{"formula": "CuIn₅Se₄S₄", "sg": "P4̄2m", "xc": "r2SCAN and r2SCAN+rVV10", "high-frequency dielectric constant ε∞": 7.44, "ionic permittivity": 4.15, "index of refraction (n)": 2.73, "n_max − n_min": 0.070, "below-gap reflectance": 0.215, "optical polarizability [Å³ per formula unit]": 58.8}
{"formula": "InPSe₂S₂", "sg": "C2", "xc": "HSE06 hybrid DFT", "high-frequency dielectric constant ε∞": 5.66, "index of refraction (n)": 2.38, "n_max − n_min": 0.057, "below-gap reflectance": 0.166, "optical polarizability [Å³ per formula unit]": 22.6}
{"formula": "YAuTe₂", "sg": "Ima2", "xc": "r2SCAN and r2SCAN+rVV10", "high-frequency dielectric constant ε∞": 23.1, "ionic permittivity": 5.66, "index of refraction (n)": 4.81, "n_max − n_min": 1.923, "below-gap reflectance": 0.430, "optical polarizability [Å³ per formula unit]": 23.1}
{"formula": "Ba2Zn2As2O", "sg": "C2/m", "xc": "HSE06 hybrid DFT", "high-frequency dielectric constant ε∞": 8.00, "index of refraction (n)": 2.83, "n_max − n_min": 0.311, "below-gap reflectance": 0.228, "optical polarizability [Å³ per formula unit]": 26.6}
{"formula": "K2PbP4O12", "sg": "I-4", "xc": "r2SCAN meta-GGA", "high-frequency dielectric constant ε∞": 2.61, "ionic permittivity": 6.97, "index of refraction (n)": 1.62, "n_max − n_min": 0.006, "below-gap reflectance": 0.055, "optical polarizability [Å³ per formula unit]": 23.6}
{"formula": "Ba₂US₆", "sg": "P4₂/nmc", "xc": "HSE06 hybrid DFT", "high-frequency dielectric constant ε∞": 7.62, "index of refraction (n)": 2.76, "n_max − n_min": 0.702, "below-gap reflectance": 0.219, "optical polarizability [Å³ per formula unit]": 38.3}
{"formula": "Lu(OH)₂Cl", "sg": "Pnma", "xc": "HSE06 hybrid DFT", "high-frequency dielectric constant ε∞": 3.26, "index of refraction (n)": 1.81, "n_max − n_min": 0.056, "below-gap reflectance": 0.082, "optical polarizability [Å³ per formula unit]": 6.90}
{"formula": "KNa₂BO₃", "sg": "Pmmn", "xc": "HSE06 hybrid DFT", "high-frequency dielectric constant ε∞": 2.33, "index of refraction (n)": 1.53, "n_max − n_min": 0.061, "below-gap reflectance": 0.043, "optical polarizability [Å³ per formula unit]": 6.78}
{"formula": "Dy2Mo2O7", "sg": "I41/a", "xc": "r2SCAN+U and HSE06", "high-frequency dielectric constant ε∞": 5.86, "ionic permittivity": 25.8, "index of refraction (n)": 2.42, "n_max − n_min": 0.010, "below-gap reflectance": 0.172, "optical polarizability [Å³ per formula unit]": 20.1}
{"formula": "CdSeO3", "sg": "Pnma", "xc": "HSE06 hybrid DFT", "high-frequency dielectric constant ε∞": 3.68, "index of refraction (n)": 1.92, "n_max − n_min": 0.117, "below-gap reflectance": 0.099, "optical polarizability [Å³ per formula unit]": 7.67}
{"formula": "SrAlNbO₅", "sg": "C2/c", "xc": "HSE06 hybrid DFT", "high-frequency dielectric constant ε∞": 3.71, "index of refraction (n)": 1.93, "n_max − n_min": 0.095, "below-gap reflectance": 0.100, "optical polarizability [Å³ per formula unit]": 12.0}
{"formula": "Sr₂Pt₃O₈", "sg": "C2/m", "xc": "r2SCAN meta-GGA", "high-frequency dielectric constant ε∞": 5.14, "ionic permittivity": 3.80, "index of refraction (n)": 2.27, "n_max − n_min": 0.505, "below-gap reflectance": 0.150, "optical polarizability [Å³ per formula unit]": 25.5}
{"formula": "BaZr₂F₁₀", "sg": "C2/c", "xc": "HSE06 hybrid DFT", "high-frequency dielectric constant ε∞": 2.23, "index of refraction (n)": 1.49, "n_max − n_min": 0.011, "below-gap reflectance": 0.039, "optical polarizability [Å³ per formula unit]": 13.9}
{"formula": "Ba₂RhF₈", "sg": "C2/m", "xc": "HSE06 hybrid DFT", "high-frequency dielectric constant ε∞": 2.34, "index of refraction (n)": 1.53, "n_max − n_min": 0.068, "below-gap reflectance": 0.044, "optical polarizability [Å³ per formula unit]": 14.5}
{"formula": "CsNiI3", "sg": "P63/mmc", "xc": "r2SCAN+U+rVV10 and HSE06", "high-frequency dielectric constant ε∞": 4.17, "ionic permittivity": 3.74, "index of refraction (n)": 2.04, "n_max − n_min": 0.101, "below-gap reflectance": 0.117, "optical polarizability [Å³ per formula unit]": 22.7}
{"formula": "MgMn₅O₇F", "sg": "R3m", "xc": "HSE06 hybrid DFT", "high-frequency dielectric constant ε∞": 4.31, "index of refraction (n)": 2.08, "n_max − n_min": 0.109, "below-gap reflectance": 0.122, "optical polarizability [Å³ per formula unit]": 20.0}